{"compound": "CF2 on an initially clean (110) surface of IrO2", "system": "coverage 0.83 per nm², reacted: split into CF (on Ir and O) and F (on Ir), 1 C-F bond opened", "method": "vdW-DF2", "remark": "the same calculation in r2SCAN+rVV10 missed its lab check; the thin slab distorts; other products may be lower", "reactive adsorption energy from the gas (negative if exothermic) [eV]": -4.10}
{"compound": "uncoated RuAl(110) substrate", "system": "ordered monolayer of the amine C18H39N (R-NH2 → RNH2*, R = octadecyl), coverage 3.19 molecules nm⁻², 2 per surface cell", "method": "BEEF-vdW on rev-vdW-DF2 geometries", "remark": "this kind of calculation missed its lab check; r2SCAN+rVV10's magnetism here may be an artefact; such changes were mostly too negative", "ΔWF upon coating [eV]": -2.27}
{"compound": "reaction SiH2SiH2* → 2 SiH2* on Ni-terminated δ-Ni2Si(100) (axes b < a < c) precovered with 13.4 Si per nm²", "system": "1.05 nm² surface supercell", "method": "r2SCAN+rVV10//rev-vdW-DF2", "remark": "the same calculation in rev-vdW-DF2 missed its lab check on clean surfaces' barriers; the barrier may be too high, as the path starts above the reactants' lowest state; the saddle has no imaginary mode on a rigid slab", "reverse E_a relative to isolated adsorbed products [eV]": 1.19, "difference in gas-referenced transition-state energy between the covered and clean surfaces (covered − clean) [eV]": 2.13}
{"compound": "vanadium nitride (VN)", "space_group": "P-6m2", "system": "solute Ni atoms, chemical potentials bounded by the elemental phases or spontaneous vacancy formation, competing compounds not considered", "method": "r2SCAN meta-GGA", "remark": "this method missed its lab check", "equilibrium activation energy Q for diffusion via V vacancies in the V-rich limit, measured from its lowest-energy site [eV]": 6.30, "activation energy for V-vacancy-mediated diffusion at equilibrium under N-rich conditions, referenced to the most stable site [eV]": 3.59}